DFT results

crystal  case  theory  Si–N distance for the bond formed in the reaction, in the product [Å]
NH₂/NH-terminated β-Si₃N₄(0001) (6.0 NH₂ nm⁻², 6.0 NH nm⁻²)  reaction N-SiH2(NHtBu)* + NH2 → N-SiH2(NH2)* + NHtBu (ligand's substitution by a radical; following N-H* + SiH2(NHtBu)2 → N-SiH2(NHtBu)* + tBuNH2; the grafted Si is bonded to one NH of the surface), in-plane supercell area 1.50 nm²  r²SCAN+rVV10  1.73